Simulation summary

## amorphous Ga-Zn mixed oxide with a molar Ga-to-Zn ratio of 1:2, Zn atom (bonded to 5 O at 1.97 to 2.34 Å), melt-quench model no. 4, without defects
r²SCAN results
remark: such values missed their lab check; a learned potential made the glass
⁶⁷Zn quadrupolar coupling constant C_Q: 11.5 MHz
asymmetry parameter η of the electric field gradient tensor: 0.79

## amorphous In-Ga-Zn oxide (In:Ga:Zn = 1:2:1), Zn atom (bonded to 4 O; 3.87 Å from the defect) at interstitial H (charge -1; as a hydroxyl; nearest metals Ga at 2.2 Å, Zn at 2.4 Å, Zn at 2.5 Å, Ga at 2.5 Å and Zn at 2.6 Å)
r²SCAN results
remark: such values missed their lab check; a learned potential made the glass; metals trap two of the electrons, and in HSE06 such forms are almost never as stable as charge +1; includes a lasting rearrangement of the glass
⁶⁷Zn quadrupolar coupling constant C_Q: 16.4 MHz
asymmetry parameter η of the electric field gradient tensor: 0.69

## amorphous In-Ga-Zn oxide (In:Ga:Zn = 2:1:3), Zn atom (bonded to 4 O; 2.61 Å from the defect) (the higher in coupling of 2 such) at an O vacancy holding two H (charge +2; as one H on metal and a hydroxyl; the missing O was bonded to 3 In and 1 Zn; nearest metals In at 2.0 Å, Zn at 2.3 Å, In at 2.4 Å, In at 2.8 Å and Zn at 2.8 Å)
r²SCAN results
remark: such values missed their lab check; a learned potential made the glass; the sign means little, as η is near 1
⁶⁷Zn quadrupolar coupling constant C_Q: 29.9 MHz
asymmetry parameter η of the electric field gradient tensor: 0.98

## amorphous In-Zn mixed oxide with a molar In-to-Zn ratio of 1:1, Zn atom (neighbours O at 1.93, 1.94 and 1.97 Å; H at 1.67 Å; nearest metal Zn at 2.72 Å; 1.67 Å from the defect) at an O vacancy holding two H (charge 0; as two H on metals; the missing O was bonded to 3 In; nearest metals In at 1.9 Å, In at 2.3 Å, In at 2.4 Å, Zn at 3.2 Å and Zn at 3.3 Å)
r²SCAN results
remark: such values missed their lab check; a learned potential made the glass; includes a lasting rearrangement of the glass
⁶⁷Zn quadrupolar coupling constant C_Q: -10.1 MHz
asymmetry parameter η of the electric field gradient tensor: 0.60